Simulation summary

DFT-PBE gives a sheet of W2SSe3 (remark: doubtful) an ionization potential (IP) of 5.07 eV.
DFT-PBE predicts that a two-dimensional structure of MoSeTe (uniaxial ε = +1.5% along the shortest lattice translation) (remark: doubtful) has an ionization potential (IP) of 4.81 eV.
DFT-HSE06 gives a sheet of ScBiSb2Te6 (remark: doubtful) an ionization potential (IP) of 5.10 eV.
PBE0@PBE predicts that a two-dimensional structure of InGaTe2 (indium gallium telluride) has an ionization potential (IP) of 6.05 eV.
HSE06@PBE predicts that a two-dimensional structure of stannous sulfide has an ionization potential (IP) of 4.61 eV.
DFT-PBEsol gives a two-dimensional structure of Tl4O3 (thallium oxide) (biaxial in-plane strain ε = -1%) an ionization potential (IP) of 4.49 eV.
MS2 gives a sheet of SnGeS2Se2 an ionization potential (IP) of 6.10 eV.
PW91 gives a two-dimensional structure of Bi2Br3I3 (+2.4% in-plane uniaxial strain perpendicular to the shortest lattice vector) (remark: doubtful) an ionization potential (IP) of 6.82 eV.
HSE06@PBE predicts that a two-dimensional structure of In2Ga2SSe3 (biaxial in-plane strain ε = -0.75%) (remark: doubtful) has an ionization potential (IP) of 6.48 eV.
DFT-HSE06 gives a two-dimensional structure of TlGaSSe (remark: doubtful) an ionization potential (IP) of 5.68 eV.
DFT (LDA) predicts that a two-dimensional structure of SnGeSeTe (uniaxial ε = -0.8% along the shortest lattice translation) (remark: doubtful) has an ionization potential (IP) of 4.16 eV.
DFT-PBE predicts that a two-dimensional structure of WSSe (remark: doubtful) has an ionization potential (IP) of 5.06 eV.
DFT-r2SCAN gives a two-dimensional structure of titanium disulphide an ionization potential (IP) of 6.07 eV.
DFT-PBEsol gives a two-dimensional structure of Sc2SeTe2 (+2.4% in-plane uniaxial strain perpendicular to the shortest lattice vector) an ionization potential (IP) of 5.31 eV.
HSEsol predicts that a two-dimensional structure of Cd2PCl (remark: doubtful) has an ionization potential (IP) of 5.06 eV.
HSE06@PBE gives a two-dimensional structure of HgZnBr4 (mercury zinc bromide) an ionization potential (IP) of 7.49 eV.
DFT-PBEsol predicts that a two-dimensional structure of SbVC2 (biaxial in-plane strain ε = +2.4%) (remark: doubtful) has an ionization potential (IP) of 5.77 eV.
HSE06@PBE predicts that a sheet of GeBiSbSe4 (remark: doubtful) has an ionization potential (IP) of 5.86 eV.
DFT-PBE gives a sheet of SnSe (+3% biaxial strain in its plane) an ionization potential (IP) of 4.93 eV.
DFT-PBE gives a two-dimensional structure of indium(II) selenide an ionization potential (IP) of 5.94 eV.
DFT-PBEsol gives a two-dimensional structure of stannic sulfide (biaxial in-plane strain ε = +3%) an ionization potential (IP) of 6.95 eV.
DFT-PBEsol gives a sheet of Mo2SSe3 (remark: doubtful) an ionization potential (IP) of 5.33 eV.
DFT-PBE predicts that a sheet of GaSbS3 has an ionization potential (IP) of 5.93 eV.
DFT-PBEsol gives a two-dimensional structure of Ga3TeSeS (biaxial in-plane strain ε = +1.5%) an ionization potential (IP) of 5.61 eV.